Computed values

We ran PET-OMAD-S (machine-learned potential) on Sn₂Ge₃SiN₈ in Cm (+1.2% [001] uniaxial strain) and found that its strain energy is 1.659 meV per atom and its uniaxial stress (tension positive) is 4.001 GPa. We ran PET-OMat-S (machine-learned potential) on titanium monosilicide in Cmmm (under biaxial strain of +3% in the (010) plane) and found that its strain energy is 8.409 meV per atom and its average in-plane stress (tensile positive) is 2.554 GPa. We ran DFT (PBE) on Sc₈InGaAl₂N₁₂ in P1̄ (under biaxial strain of -3% in the (001) plane) and found that its strain energy is 31.74 meV per atom and its average in-plane stress (tensile positive) is -16.22 GPa. We ran CHGNet 0.3.0 (machine-learned potential) on PbZr₃O₄F₆ in Fm3̄m ((001) biaxial strain, ε∥ = +1.5%, ε⊥ = 0) and found that its strain energy is 5.124 meV per atom and its average in-plane stress (tensile positive) is 4.325 GPa.